{"formula": "tetragonal Nb5MoRu4", "sg": "P4/mmm", "xc": "GGA-PBEsol", "volume per atom [Å³ per atom]": 15.6}
{"formula": "trigonal ZrTa2Se4Te2", "sg": "P3m1", "case": "on the lattice of ZrPt2Se4Te2", "xc": "r2SCAN+rVV10", "mean nearest-neighbour distance [Å]": 2.686, "Ta-site bond length averaged over the 6 nearest neighbours [Å]": 2.679}
{"formula": "Cl", "sg": "Pbca", "xc": "LDA", "calculated band-gap energy [eV]": 1.29}
{"formula": "GaAl3P2Sb2", "sg": "Amm2", "xc": "HSE", "unit-cell parameter a [Å]": 4.106, "b-axis length [Å]": 8.211, "cell parameter along the c axis [Å]": 11.65, "ρ [g cm⁻³]": 3.856, "mean nearest-neighbour distance [Å]": 2.473, "shortest P nearest-neighbour distance [Å]": 2.425}